- ordered MgS$_{0.25}$Te$_{0.75}$ (space group Cm, monoclinic): r2SCAN meta-GGA theoretical band gap 2.4 eV
- BiSc$_{4}$Te$_{2}$Se (space group P2/m, monoclinic): DFT-LDA density of states within about 0.4 eV of the Fermi level 0.559 states/eV per atom
- SnPt$_{4}$Se$_{10}$ (tin platinum selenide) (space group P$\bar{3}$m1, trigonal): r²SCAN+D3(BJ) formation energy -0.4 eV/atom
- ZrSn2PtSe8 (space group C2), sheet, 1 layer: HSE06 hybrid DFT ionization potential 6.4 eV
- Sr$_{2}$OsH$_{6}$ (strontium osmium hydride) (space group Fm$\bar{3}$m, cubic), Na atom occupying a Sr lattice site, 1 in every 8 substituted: DFT-LDA net spin moment of the cell 0.996 μB, largest spin moment on one atom 0.225 μB
- SnPb$_{2}$Se$_{2}$Te (space group P3m1, trigonal), neutral Sn-on-Pb antisite defect (next to 3 Se and 3 Te), 24-atom supercell, referenced to the pure elements: DFT (PBEsol) formation energy 0.2 eV
- Mg-Hf-Ag compound Mg$_{4}$HfAg$_{5}$ (space group P4/mmm, tetragonal), (110) surface, film 9.0 angstroms in thickness: BEEF-vdW work function 4.1 eV
- ordered Sb$_{2}$Se$_{2.5}$S$_{0.5}$, 2D slab: r²SCAN+D4 (remark: doubtful) ionization potential 5.4 eV